Simulation summary

CaP₄ (calcium phosphide) (P2₁/c), (010) surface, d_slab = 12.9 Å; BLYP (remark: doubtful: it includes the strain energy of another functional's geometry); surface energy per unit area: 0.61 J/m2
ordered Ga₀.₆Al₀.₄As (I4̄m2), (100) surface, d_slab = 4.0 Å; r²SCAN; surface energy per unit area: 0.62 J/m2
tetragonal thallium monosulfide (I4/mcm), (101) surface, d_slab = 5.1 Å; GGA-PBEsol; surface energy per unit area: 0.23 J/m2
Mg8Au3Bi2 (Cmmm), (010) surface, 7.3 Å film; WC (remark: doubtful: it includes the strain energy of another functional's geometry); surface energy per unit area: 0.70 J/m2
Sc2AlSi2 (P4/mbm), (100) surface, 13.1 Å film; LDA (remark: doubtful: it includes the strain energy of another functional's geometry); surface energy per unit area: 1.73 J/m2
intermetallic TaPt₈ (I4/mmm), (110) surface, d_slab = 17.7 Å; PET-MAD-S 1.6 (machine-learned potential); surface energy per unit area: 1.85 J/m2
intermetallic CaZn (R3̄m), (112̄0) surface, d_slab = 10.9 Å; TM (remark: doubtful: it includes the strain energy of another functional's geometry); surface energy per unit area: 0.89 J/m2
Sc2S3 (R-3c), (10-10) surface, 5.5 Å film; r²SCAN; surface energy per unit area: 0.90 J/m2